Task: estimate the DFT-r2SCAN result for silicon disulfide in R3.
Answer: net spin moment 0.00 μ_B/atom